We ran GW (G0W0 from PBE) on wurtzite aluminum nitride (+2.4% biaxial strain in the (0001) plane) and found that its calculated E_g^dir is 5.280 eV. Measurements on unstrained AlN (adamantine, P63mc) find a band gap of 6.2 eV (300 K).

When ZnCdV2O7 (C2) (C2 order with 33% unlike pairs) is calculated with PET-OMAD-S (machine-learned potential) (remark: doubtful), the E − E(C2 order, 100% unlike pairs) is 12.35 meV/atom.